Calculated properties

| Crystal | Symmetry | Theory | Remark | Result |
|---|---|---|---|---|
| tetragonal Pt2Ti2Y | I4/mmm, #139 | r²SCAN | - | Re(ε) at 633 nm 3.0; imaginary part of the dielectric function at 633 nm 20 |
| tetragonal CdCu2I4 | P-42m, #111 | HSE | - | calculated min. direct gap 2.43 eV; calculated Eg^SOC 2.20 eV; calculated minimum direct band gap with spin-orbit coupling 2.20 eV |
| tetragonal Ga2IrPtSr | P4/nmm, #129 | r²SCAN | - | Re(ε) at 633 nm -6.2; imaginary part of the dielectric function at 633 nm 16 |
| triclinic CuO8ScW2 | P-1, #2 | r²SCAN | - | ∂Eg/∂p -31.6 meV/GPa; calculated band-gap deformation potential dE_g/d ln V 3.25 eV; calculated change in the smallest direct energy gap per unit volumetric strain 2.44 eV; bulk modulus B 103 GPa |
| BaNiRuAs2 | I-4m2 | r²SCAN | - | principal EFG component Vzz at the Ba site -8.56 ×10²¹ V/m²; ηQ(Ba) 0.00; unsigned quadrupole coupling constant (QCC) of Ba 48.9 MHz; highest NQR transition frequency for Ba 24.4 MHz; principal EFG component Vzz at the Ni site 0.03 ×10²¹ V/m²; principal EFG component Vzz at the Ru site -1.50 ×10²¹ V/m² |
| cubic MoRu2Zn | Fm-3m, #225 | r²SCAN | - | Re(ε) at 633 nm 30; imaginary part of the dielectric function at 633 nm 50 |
| monoclinic Cd3Cl8K2 | C2/m, #12 | r2SCAN+rVV10 | - | mean atomic volume 28.4 Å³/atom |
| tetragonal InLaY6 | P4/mmm, #123 | r²SCAN | - | C11 58.2 GPa; C12 28.0 GPa; C13 31.2 GPa; C33 62.3 GPa; C44 37.1 GPa; C66 33.5 GPa |
| triclinic C12H8Cl3NO2S | P-1, #2 | r2SCAN+rVV10 | - | C24 -0.6 GPa; C25 0.8 GPa; C26 -3.0 GPa; C34 1.4 GPa; C35 -3.4 GPa; C36 -1.3 GPa |
| triclinic AsNaO6U | P-1, #2 | r2SCAN shifted to the HSE06 gap | - | direct absorption onset at α = 1 μm⁻¹ 4.67 eV; calculated absorption onset energy minus bandgap 0.29 eV; direct absorption onset at α = 10 μm⁻¹ 5.38 eV; direct optical absorption coefficient α at λ = 589 nm 0.00 per μm; ideal PCE at 0.5 μm absorber thickness (direct transitions only) 0.0 % |
| orthorhombic BrCuHgS | Pmma, #51 | r2SCAN+rVV10 | - | calculated minimum direct band gap with spin-orbit coupling 1.00 eV |
| tetragonal CoCuSc2 | P4/mmm, #123 | r²SCAN | - | ε2^inter(0.5 eV) 34; ε2^inter(0.75 eV) 18; ε2^inter(1 eV) 12; ε2^inter(1.25 eV) 10; ε2^inter(1.5 eV) 11; ε2^inter(2 eV) 13 |
| trigonal BaF6KTl | P-31c, #163 | r²SCAN | - | energy separation ΔE to the next valence band 0.00 eV |
| tetragonal Al9Mg2Zn | P4/mmm, #123 | r²SCAN | metallic, and in good metals electrons carry most of the heat | K/μ 2.14; longitudinal speed of sound 6.60 km/s; transverse sound velocity 3.54 km/s; Debye sound velocity vD 3.95 km/s; T_Debye 460 K; minimum lattice thermal conductivity 1.2 W/m·K |
| YAg2F6 | Immm | HSE | - | calculated spin-resolved band gap (one channel) 5.28 eV |
| MgCu3Al9 | C2/m | r²SCAN | - | spectral width of the hyperbolic regime 0.00 eV; mean imaginary part of the interband dielectric function from 800 to 2500 nm 101 |
| monoclinic Cl9CuMn2Tl3 | C2/m, #12 | r2SCAN+U | - | effective electron mass along c* 0.43 m_e; conduction-band effective mass along b 0.62 m_e; conduction-band effective mass along a 5.7 m_e |
| monoclinic Ag2Br6Cs2Pd | C2/m, #12 | r2SCAN+rVV10 | - | average volume of cesium atoms by Bader partitioning 38.0 Å³; average volume of silver atoms by Bader partitioning 21.4 Å³; average volume of palladium atoms by Bader partitioning 20.7 Å³; average volume of bromine atoms by Bader partitioning 35.0 Å³ |
| rhombohedral Cl6HgRb2Zr | R-3, #148 | r2SCAN+rVV10 shifted to the HSE06 gap | - | n(0) 1.83; ε_inf 3.35; real part of the complex refractive index at 589 nm 1.90; birefringence Δn at long wavelengths 0.011; double refraction for 589 nm light 0.015; reciprocal dispersive power 13 |
| Ag7Au3Zn | P3m1 | r²SCAN | - | N_4d(EF) of Ag in states/(eV·Ag atom) 0.033; N_5d(EF) of Au in states/(eV·Au atom) 0.075; N_3d(EF) of Zn in states/(eV·Zn atom) 0.003 |
| monoclinic K2O6TeZn2 | C2/m, #12 | r²SCAN | - | density-of-states mass of conduction electrons 0.43 m_e; effective density of states in the conduction band at 300 K 7.1e+18 cm⁻³; E_CB2 − E_CB1 3.09 eV; hole eff. mass 3.5 m_e; valence-band density-of-states effective mass 8.1 m_e; effective density of states for holes at T = 300 K 5.8e+20 cm⁻³ |
| hexagonal AlB8Ta3 | P6/mmm, #191 | r²SCAN | - | bulk modulus K 265 GPa |
| tetragonal CaIn2La | I4/mmm, #139 | r²SCAN | - | bulk modulus K 47 GPa |
| hexagonal BCaRh4 | P6/mmm, #191 | r²SCAN | - | optical absorption per unit volume of a small spherical particle in water between 400 and 700 nm 14 μm²/μm³; optical absorption per unit volume of a small spherical particle in water between 700 and 1350 nm 4.4 μm²/μm³ |